Formula, Symmetry, System, Functional, Remark, Formation energy [eV]
WMo3Se2Te6, "Cm, no. 8", "neutral W_Mo (site 2 of 3), 24-atom supercell, elemental reference states", LDA, doubtful: it includes the strain energy of another functional's geometry, 0.6
ordered In0.5Ga0.5P, "P3m1, no. 156", "neutral v_In, 36-atom supercell, elemental reference states", LDA, doubtful: it includes the strain energy of another functional's geometry, 3.8
AgFeI4, "I-4, no. 82", "neutral v_Ag, 30-atom supercell, elemental reference states", SCAN+rVV10, not the ground state; doubtful: it includes the strain energy of another functional's geometry, 0.9
Ti4Fe5Al, "P4/mmm, no. 123", "neutral v_Fe (next to 6 Fe and 8 Ti), 40-atom supercell, elemental reference states", AM05, doubtful: it includes the strain energy of another functional's geometry, 2.4
Ta2NbIn2S6, C2, "neutral Ta-on-In antisite, 33-atom cell, from the pure elements", vdW-DF2, doubtful: it includes the strain energy of another functional's geometry, 2.9
Y4ScSe7, "Cm, no. 8", "neutral v_Se (site 4 of 7), 36-atom supercell, elemental reference states", PET-OMAD-S (machine-learned potential), -, 4.3
SrCaHgP2, "Cmc2_1, no. 36", "neutral P_Hg, 30-atom supercell, elemental reference states", r2SCAN+D3(BJ), -, 1.7
Ti5Pt3, "P-4m2, no. 115", "neutral v_Pt (14-fold site), Pt-rich limit, 32-atom supercell", r²SCAN, -, 4.0
Sn4S3SeTe4, "P3m1, no. 156", "neutral v_Te (site 1 of 4), 36-atom supercell, elemental reference states", PET-OMat-S (machine-learned potential), doubtful: it includes the strain energy of another functional's geometry, -0.7
RbBrCl2, "R-3m, no. 166", "neutral v_Rb, 48-atom supercell, elemental reference states", SevenNet-l3i5 (machine-learned potential), -, 3.7
SnGe5, "P3m1, no. 156", "neutral Sn_Ge (site 5 of 10), Sn-rich limit, 48-atom supercell", LDA, doubtful: it includes the strain energy of another functional's geometry, 0.1
Si2Te3, -, "neutral Si vacancy (4-fold site) in a sheet, 30-atom cell, Si-rich", PET-OMat-S (machine-learned potential), -, 0.3